1. Ti5Si3O (P63/mcm), neutral Si vacancy, 36-atom cell: HSE06 hybrid DFT DOS near E_F (about ±0.4 eV) 0.420 states/eV per atom
2. Pt2CuAl3 (P-4m2), Ge substituting for Al (next to 4 Pt), 1 in 12: HISS DOS near E_F (about ±0.4 eV) 0.309 states/eV per atom
3. HfV2WN2 (P4mm): DFT (PBEsol) DOS near E_F (about ±0.4 eV) 0.543 states/eV per atom
4. ScS (P63/mmc), W substituting for Sc, 1 in 16: DFT (PBEsol) DOS near E_F (about ±0.4 eV) 0.458 states/eV per atom
5. La5NS4 (C2/m), Zr incorporated on the La sublattice (site 2 of 3), site fraction 1/15: optB88-vdW DOS near E_F (about ±0.4 eV) 0.397 states/eV per atom
6. Ca2RhIn8 (P4/mmm), neutral Rh on the In site (site 3 of 3), cell size N_atoms = 33: DFT (PBEsol) DOS near E_F (about ±0.4 eV) 0.441 states/eV per atom
7. ScNiAl4 (P2_1/m): HSE12+SOC DOS near E_F (about ±0.4 eV) 0.231 states/eV per atom
8. La6NSe3S2 (C2/m): HSE06 hybrid DFT DOS near E_F (about ±0.4 eV) 0.331 states/eV per atom
9. BaMg2Ag4 (I4/mmm): r2SCAN+D3(BJ) DOS near E_F (about ±0.4 eV) 0.357 states/eV per atom
10. Bi10Te3 (R-3m), neutral Bi vacancy (site 2 of 5), 52-atom cell: rVV10 DOS near E_F (about ±0.4 eV) 0.314 states/eV per atom
11. Ba4As (I4/m), neutral Ba interstitial, 25-atom cell: HSE06 hybrid DFT DOS near E_F (about ±0.4 eV) 0.826 states/eV per atom
12. LaSnBi2 (P4/mmm), neutral Bi-on-Sn antisite, 32-atom cell: r2SCAN+SOC DOS near E_F (about ±0.4 eV) 0.620 states/eV per atom
13. K2NaCdF6 (I4/m), Hg incorporated on the Cd sublattice, site fraction 1/4: HSE12s DOS near E_F (about ±0.4 eV) 0.507 states/eV per atom
14. CaYPd4Ga2 (P-6m2), neutral Ga vacancy, cell size N_atoms = 32: HSE06 hybrid DFT DOS near E_F (about ±0.4 eV) 0.371 states/eV per atom
15. Ca3Ni2Ga3 (P21/m), Sc substituting for Ca (9-fold site), 1 in 12: r2SCAN meta-GGA DOS near E_F (about ±0.4 eV) 0.615 states/eV per atom
16. In3PSb2 (P-3m1), neutral Sb on the P site, cell size N_atoms = 24: MS-PBEl DOS near E_F (about ±0.4 eV) 0.481 states/eV per atom
17. Cu6Hf2ZrAs6 (P-31m): HSE06 hybrid DFT DOS near E_F (about ±0.4 eV) 0.115 states/eV per atom
18. TaMo3Ir8Co4 (Cm): DFT (PBEsol) DOS near E_F (about ±0.4 eV) 0.723 states/eV per atom, ΔE_mix vs. Ama2 TaIr2Co and Ama2 MoIr2Co -4.038 meV/atom
19. Ir3Pt (P4/mmm), Fe incorporated on the Pt sublattice, site fraction 1/8: PBEsol+SOC DOS near E_F (about ±0.4 eV) 1.055 states/eV per atom, total magnetic moment per cell 3.207 μ_B, largest single-site spin moment (m_max) 2.836 μ_B, largest orbital moment magnitude on any atom 0.045 μ_B
20. Ta2InSe2S2 (Cm), neutral Se vacancy, cell size N_atoms = 35: vdW-DF-C09 DOS near E_F (about ±0.4 eV) 0.437 states/eV per atom
21. Hf4Zr3C7 (Cm), N substituting for C (site 4 of 7), 1 in 21: HSE06 hybrid DFT DOS near E_F (about ±0.4 eV) 0.104 states/eV per atom
22. TaW2MoSi8 (C2/m), neutral C interstitial defect, cell size N_atoms = 36: DFT (PBEsol) DOS near E_F (about ±0.4 eV) 0.231 states/eV per atom
23. MgScAu (P-62m): r2SCAN-L DOS near E_F (about ±0.4 eV) 0.819 states/eV per atom
24. CdI2-type hafnium ditelluride, Sb incorporated on the Te sublattice, site fraction 1/18: rVV10 DOS near E_F (about ±0.4 eV) 0.279 states/eV per atom
25. TaWMo2Se8 (Imm2), vanadium incorporated on the Mo sublattice, site fraction 1/4: rVV10 DOS near E_F (about ±0.4 eV) 0.477 states/eV per atom
26. HfTiAsP (P6_3mc): r2SCAN-L DOS near E_F (about ±0.4 eV) 0.376 states/eV per atom
27. Ti5Ni5Ge6 (Pm), neutral Ge on the Ni site (site 2 of 4), cell size N_atoms = 32: DFT (PBEsol) DOS near E_F (about ±0.4 eV) 0.611 states/eV per atom
28. SrCuGe3 (Fmm2): DFT (PBEsol) DOS near E_F (about ±0.4 eV) 0.242 states/eV per atom
29. CoGaSn (F-43m), Si substituting for Ga, 1 in 8: HSE06 hybrid DFT DOS near E_F (about ±0.4 eV) 0.469 states/eV per atom
30. enargite-type Cu3SbS4, Ta incorporated on the Sb sublattice, site fraction 1/4: optB88-vdW DOS near E_F (about ±0.4 eV) 0.244 states/eV per atom
31. SrAgCu2Sb2 (P-3m1), In substituting for Sb, 1 in 8: DFT (PBEsol) DOS near E_F (about ±0.4 eV) 0.356 states/eV per atom
32. La5Sb3Br (P6_3/mcm): r2SCAN+SOC DOS near E_F (about ±0.4 eV) 0.728 states/eV per atom